Formula  Space group  Method  Calculated excess of the least direct gap over the band gap by DD-RSH-CAM [eV]
Sc$_3$BO$_6$  Cmc2$_1$, no. 36  DD-RSH-CAM  0.03